First-principles data

formula  case  functional  remark  result
a 3-atom Mo cluster on Si(100)-(2×1), with one NH2 and one H on each dimer, and every NH2 on the same side of the row  lowest form found, including any reaction with the surface  rev-vdW-DF2  the same calculation in r2SCAN+rVV10 missed its lab check; may include a change of the surface itself; an atom lies within the surface; includes the cost of raising sunken adatoms to the surface; it reacts with the surface, and a lower structure may well be missing  average adatom–adatom binding energy per atom of the cluster, isolated-adatom reference (positive = attractive) 0.86 eV
6-atom Pt nucleus on a Mo(110) substrate  most stable configuration found, no reaction with the surface  r2SCAN+rVV10  this method missed its lab check  average adatom–adatom binding energy per atom of the cluster, isolated-adatom reference (positive = attractive) 0.20 eV; energy cost of splitting off one atom as an isolated adatom 0.30 eV; formation energy per atom with respect to bulk metal -0.76 eV; Eb/n relative to isolated gas-phase atoms (positive = bound) 6.87 eV; E_frag (4 + 2 atoms, fragments adsorbed) 0.56 eV; E_frag (3 + 3 atoms, fragments adsorbed) 0.58 eV
clean TiN(100) surface with an adsorbed Mo_4 cluster  most stable configuration found, no reaction with the surface  PBEsol  the same calculation in r2SCAN+rVV10 missed its lab check; a cluster changed between flat and heaped in this method  average adatom–adatom binding energy per atom of the cluster, isolated-adatom reference (positive = attractive) 2.25 eV; energy cost of splitting off one atom as an isolated adatom 3.83 eV; formation energy per atom with respect to bulk metal 1.97 eV; Eb/n relative to isolated gas-phase atoms (positive = bound) 5.14 eV; E_frag (2 + 2 atoms, fragments adsorbed) 3.32 eV
clean MgO(100) surface with an adsorbed Ta_5 cluster  most stable configuration found, no reaction with the surface  rev-vdW-DF2  the same calculation in r2SCAN+rVV10 missed its lab check; the program warned about an electronic state  average adatom–adatom binding energy per atom of the cluster, isolated-adatom reference (positive = attractive) 3.57 eV; energy cost of splitting off one atom as an isolated adatom 4.91 eV; formation energy per atom with respect to bulk metal 2.79 eV; Eb/n relative to isolated gas-phase atoms (positive = bound) 5.47 eV; E_frag (3 + 2 atoms, fragments adsorbed) 6.05 eV
a 3-atom In cluster on bare θ-TaN(0001), ending in Ta  lowest form found, unreacted with the surface  r2SCAN+rVV10  this method missed its lab check; the program warned about an electronic state; the slab's magnetism may be an artefact  average adatom–adatom binding energy per atom of the cluster, isolated-adatom reference (positive = attractive) 0.20 eV; energy cost of splitting off one atom as an isolated adatom 0.48 eV; Eb/n relative to isolated gas-phase atoms (positive = bound) 3.68 eV
2-atom Ru cluster supported on α-cristobalite SiO2(101) with a single-silanol density of 4.9 nm⁻²  most stable configuration found, no reaction with the surface  HSE06+D3(BJ)//r2SCAN+rVV10  the same calculation in r2SCAN+rVV10 missed its lab check; may include a change of the surface itself; rests on an intact structure that is metastable against reacting with the surface  average adatom–adatom binding energy per atom of the cluster, isolated-adatom reference (positive = attractive) 1.12 eV; energy cost of splitting off one atom as an isolated adatom 2.24 eV
3-atom Mo nucleus on a Ti(0001) substrate  most stable configuration found, no reaction with the surface  RPBE  the same calculation in r2SCAN+rVV10 missed its lab check; rests on an intact structure that is metastable against reacting with the surface; the slab's magnetism may be an artefact  average adatom–adatom binding energy per atom of the cluster, isolated-adatom reference (positive = attractive) 0.51 eV; energy cost of splitting off one atom as an isolated adatom 0.75 eV; formation energy per atom with respect to bulk metal 0.95 eV; Eb/n relative to isolated gas-phase atoms (positive = bound) 4.70 eV
3-atom Ni nucleus on an Al(111) substrate  most stable configuration found, no reaction with the surface  r2SCAN+rVV10  this method missed its lab check; rests on an intact structure that is metastable against reacting with the surface  average adatom–adatom binding energy per atom of the cluster, isolated-adatom reference (positive = attractive) 0.41 eV; energy cost of splitting off one atom as an isolated adatom 0.76 eV; formation energy per atom with respect to bulk metal 0.58 eV; Eb/n relative to isolated gas-phase atoms (positive = bound) 4.27 eV
Al_2 on clean Ge(100)-p(2×2) with buckled dimers  most stable configuration found, no reaction with the surface  rev-vdW-DF2  the same calculation in r2SCAN+rVV10 missed its lab check; may include a change of the surface itself  average adatom–adatom binding energy per atom of the cluster, isolated-adatom reference (positive = attractive) 0.63 eV; energy cost of splitting off one atom as an isolated adatom 1.26 eV; formation energy per atom with respect to bulk metal 0.09 eV; Eb/n relative to isolated gas-phase atoms (positive = bound) 3.26 eV
cluster of 3 Ru atoms on a MoS2 monolayer  most stable configuration found, no reaction with the surface  PBEsol  the same calculation in r2SCAN+rVV10 missed its lab check  average adatom–adatom binding energy per atom of the cluster, isolated-adatom reference (positive = attractive) 1.12 eV; formation energy per atom with respect to bulk metal 2.89 eV; Eb/n relative to isolated gas-phase atoms (positive = bound) 4.88 eV
magnesium cluster (n = 4) on a bare alpha-phase Al2O3(0001) substrate  most stable configuration found, no reaction with the surface  HSE06+D3(BJ)//r2SCAN+rVV10  the same calculation in r2SCAN+rVV10 missed its lab check; the flat form isn't level  average adatom–adatom binding energy per atom of the cluster, isolated-adatom reference (positive = attractive) 0.26 eV; Eb/n relative to isolated gas-phase atoms (positive = bound) 1.74 eV; E_frag (2 + 2 atoms, fragments adsorbed) 1.26 eV
a 5-atom Cu cluster on hydroxylated monoclinic HfO2(-111), with 2.3 terminal OH and 2.3 bridging OH per nm²  lowest form found, unreacted with the surface  rev-vdW-DF2  the same calculation in r2SCAN+rVV10 missed its lab check; the flat form isn't level  average adatom–adatom binding energy per atom of the cluster, isolated-adatom reference (positive = attractive) 1.21 eV; energy cost of splitting off one atom as an isolated adatom 0.89 eV; formation energy per atom with respect to bulk metal 1.32 eV; Eb/n relative to isolated gas-phase atoms (positive = bound) 2.28 eV; E_frag (3 + 2 atoms, fragments adsorbed) 0.90 eV
3-atom Sn nucleus on a Ru(0001) substrate  most stable configuration found, no reaction with the surface  PBEsol  the same calculation in r2SCAN+rVV10 missed its lab check  average adatom–adatom binding energy per atom of the cluster, isolated-adatom reference (positive = attractive) 0.17 eV; energy cost of splitting off one atom as an isolated adatom 0.32 eV
2-atom Mo cluster on β-Si3N4(10-10) with 4.5 NH2 and 4.5 NH per nm²  most stable configuration found, no reaction with the surface  r2SCAN+rVV10  this method missed its lab check; may include a change of the surface itself; rests on an intact structure that is metastable against reacting with the surface  average adatom–adatom binding energy per atom of the cluster, isolated-adatom reference (positive = attractive) 1.43 eV; energy cost of splitting off one atom as an isolated adatom 2.85 eV
cluster of 6 Co atoms on a MoSe2 monolayer  most stable configuration found, no reaction with the surface  r2SCAN+rVV10  this method missed its lab check  average adatom–adatom binding energy per atom of the cluster, isolated-adatom reference (positive = attractive) 0.86 eV; Eb/n relative to isolated gas-phase atoms (positive = bound) 2.86 eV
3-atom Al nucleus on a Cu(111) substrate  most stable configuration found, no reaction with the surface  RPBE  the same calculation in r2SCAN+rVV10 missed its lab check  average adatom–adatom binding energy per atom of the cluster, isolated-adatom reference (positive = attractive) 0.27 eV; energy cost of splitting off one atom as an isolated adatom 0.48 eV; formation energy per atom with respect to bulk metal 0.25 eV; Eb/n relative to isolated gas-phase atoms (positive = bound) 2.90 eV